Simulation summary

Within PBEsol ΔSCF on r2SCAN+rVV10 geometries, a Zr atom (in C9H24N3Zr; bonded to 3 N, and to 3 O of the surface) of the adsorbed product of the step O-H* + Zr(NEtMe)4 → O-Zr(NEtMe)3* + HNEtMe on hydroxylated monoclinic ZrO2(001), with 7.5 bridging OH per nm² (coverage 0.93 per nm²) (remark: its lab check passed, but had no case like this; its calibration, in a metal, may not carry over; the product may have lower forms; less sure for a transition metal in a compound) is found to have a Zr 3d5/2 core ionization energy (relative to the vacuum level of the surface with no adsorbate, calibrated using one experimental peak) of 185.33 eV.